* LiScTiO4 in P4122: DD-r2SCANH smallest vertical gap relative to the band gap Eg, both from DD-r2SCANH 0.00 eV
* monoclinic ScNi3Ru3P4 (scandium nickel ruthenium phosphide) in Pm: r²SCAN total magnetic moment per atom 0.0 μB per atom
* tetragonal CsAcRh4As4 (cesium actinium rhodium arsenide) in P4/mmm, (001) face, alt. termination: r2SCAN+rVV10 surface energy 0.7 J/m^2
* trigonal K3YV2O8 (potassium yttrium vanadium oxide) in P-3m1: r²SCAN energy of the self-trapped electron level below the conduction band edge 1.96 eV, stabilization energy due to electron self-trapping 0.76 eV, electron polaron migration barrier 0.31 eV
* cubic lead fluoride in Fm-3m: derived from our DFT code (HSE06), and from the study of self-trapping (r2SCAN, with the carrier's self-interaction removed) computed band gap minus the self-trapped hole level depth 2.73 eV
* LaPd in Pnma: r²SCAN total magnetic moment per atom 0.0 μB per atom
* orthorhombic BaNiSi2 (barium nickel silicide) in Cmcm, (010) face, ISPIN = 1: r²SCAN surface energy 0.4 J/m^2
* triclinic Al5Ge2O4(AsO4)5 in P1: r²SCAN total magnetic moment per atom 0.0 μB per atom
* GaAs with 10^20.3 zinc dopant atoms per cubic centimetre, synthesized at 900 °C with the anion share set to 0.3: VASP (PBEsol with hybrid band edges) (remark: in holes, at the solubility limit) base-10 logarithm of the doping limit per cm³ 19.80
* monoclinic Ge2OS in P2_1: HSE06 computed band gap 2.4 eV
* α-ThNi2P2: r²SCAN enthalpy of formation -1.1 eV per atom
* InP–GaP mixed crystal with 30% GaP and Mg impurities at a density of 10^19.6 cm⁻³ (growth conditions: 1000 °C, anion share 0.4): VASP (PBEsol with hybrid band edges) log10 of the free hole concentration p in cm⁻³ 18.34, decimal logarithm of the solubility in atoms per cubic centimetre 19.39, solute supersaturation Δμ 0.0373 eV